* Be₂Co₇Tb₃ (space group R3̄m): DFT-r2SCAN (remark: 4f moments left out) total magnetic moment per atom 0.00 μB per atom
* B11 AuTi (space group P4/nmm): DFT-PBEsol total magnetic moment per atom 0.00 μB per atom
* MoNb₄S₂Se₂ (space group C2/m): DFT-r2SCAN total magnetic moment per atom 0.00 μB per atom
* Al₄FeY (space group P2₁/m): DFT-r2SCAN total magnetic moment per atom 0.00 μB per atom
* orthorhombic magnesium silicon nitride (space group Pna2₁): DFT-r2SCAN total magnetic moment per atom 0.00 μB per atom
* CrGeO₄ (space group C2/m): r2SCAN+U total magnetic moment per atom 0.33 μB per atom
* beta-erbium pyrosilicate: DFT-HSE06 (remark: 4f moments left out) total magnetic moment per atom 0.00 μB per atom
* LuMn₂O₅ (space group Pbam): DFT-r2SCAN total magnetic moment per atom 0.00 μB per atom